Computed values

formula; space group; case; theory; remark; smallest-magnitude principal value of the ⁴⁵Sc hyperfine tensor [MHz]; middle-magnitude principal ⁴⁵Sc HFCC [MHz]; eigenvalue of the hyperfine matrix A(⁴⁵Sc) with the largest absolute value [MHz]; ⁴⁵Sc hyperfine A_iso (core-polarization term) [MHz]
monoclinic ZrO2; P21/c; Sc on Zr's site next to Ta on Zr's site, charge +1, spin 1/2, about C1 symmetry, nucleus: Sc with 7 O at 2.06 to 2.27 Å, part of the defect, 2.14 Å from the atom with the most spin; HSE06; transition-metal guests' couplings missed their lab check; -12.9; -13.8; -14.3; 1.63